Simulation summary

MoCuAl2 in P4/mmm, (100) biaxial strain, ε = -2.4% by PBEsol => density of states within about 0.2 eV of the Fermi level 0.606 states/eV per atom, mean Fermi velocity 3.599 10⁵ m/s, energy relative to the unstrained cell 11.76 meV/atom, mean in-plane stress, positive in tension -6.068 GPa
Ti3Sn in Pm-3m, (001) biaxial strain, ε = +1.6% by HSE06 (remark: doubtful: the average over energy may be far from the value at the Fermi level itself, and can even change the other way) => density of states within about 0.2 eV of the Fermi level 0.820 states/eV per atom
Ti2Ni3Cu3 in R32 by SCAN+rVV10 => density of states within about 0.2 eV of the Fermi level 0.479 states/eV per atom
Ni2Ge in P-62m by r2SCAN+rVV10 => density of states within about 0.2 eV of the Fermi level 0.311 states/eV per atom